Simulation summary

According to a learned potential, antiperovskite Sc3InN (space group Pm-3m) (pair: In Sc) has a lowest two-atom swap energy from a machine-learned potential (MLIP-relaxed cells, no DFT relaxation) of 5.29 eV and a ΔE of the lowest-energy other atomic arrangement vs. the reference crystal by machine-learning force field (minimal cells, or any cell if clearly more stable than the reference, MLFF-relaxed and not DFT-relaxed) of 668 meV atom⁻¹.

According to a learned potential, Cu₂ZnSiSe₃S (space group P1, no. 1) (pair: Cu Zn) has a lowest two-atom swap energy from a machine-learned potential (MLIP-relaxed cells, no DFT relaxation) of 0.29 eV and a ΔE of the lowest-energy other atomic arrangement vs. the reference crystal by machine-learning force field (minimal cells, or any cell if clearly more stable than the reference, MLFF-relaxed and not DFT-relaxed) of 7 meV atom⁻¹.

According to a learned potential, Er2Ir3Si (space group R-3m) (pair: Ir Si) has a lowest two-atom swap energy from a machine-learned potential (MLIP-relaxed cells, no DFT relaxation) of 1.17 eV and a ΔE of the lowest-energy other atomic arrangement vs. the reference crystal by machine-learning force field (minimal cells, or any cell if clearly more stable than the reference, MLFF-relaxed and not DFT-relaxed) of 17 meV atom⁻¹.

According to a learned potential, Ta4CoAs (space group I422) (pair: As Co) has a lowest two-atom swap energy from a machine-learned potential (MLIP-relaxed cells, no DFT relaxation) of 0.13 eV and a ΔE of the lowest-energy other atomic arrangement vs. the reference crystal by machine-learning force field (minimal cells, or any cell if clearly more stable than the reference, MLFF-relaxed and not DFT-relaxed) of -28 meV atom⁻¹.

According to a learned potential, ordered Hf₀.₅Zr₀.₅TiAs (space group I4mm, no. 107) (pair: Hf Zr) has a lowest two-atom swap energy from a machine-learned potential (MLIP-relaxed cells, no DFT relaxation) of 0.00 eV and a ΔE of the lowest-energy other atomic arrangement vs. the reference crystal by machine-learning force field (minimal cells, or any cell if clearly more stable than the reference, MLFF-relaxed and not DFT-relaxed) of 0.0 meV atom⁻¹.

At the a learned potential level, Li₃ZnAl₂ (space group I4₁/amd, no. 141) (pair: Al Zn) shows a lowest two-atom swap energy from a machine-learned potential (MLIP-relaxed cells, no DFT relaxation) of 0.05 eV and a ΔE of the lowest-energy other atomic arrangement vs. the reference crystal by machine-learning force field (minimal cells, or any cell if clearly more stable than the reference, MLFF-relaxed and not DFT-relaxed) of 2 meV atom⁻¹.